DFT results

Calculations on orthorhombic CoNi2Ru (space group Cmmm, orthorhombic) with GGA-PBEsol yield a density of states within about 0.2 eV of the Fermi level of 1.429 states/eV per atom, a mean Fermi velocity of 2.593 10⁵ m/s, a spin polarisation near the Fermi level of -35.92 % and a largest spin moment on one atom of 1.833 μB.
Calculations on orthorhombic CsHgFeF6 (space group Imma, orthorhombic) with r²SCAN yield a magnetic moment of 0.00 μB/atom.